Computed values

Within RPBE at r2SCAN's lattice, interstitial H in zinc-blende GaSb [F-43m] (charge +1, C3v symmetry) is found to have a H–Sb bond length at the defect (64-site supercell, single k-point) of 1.784 Å.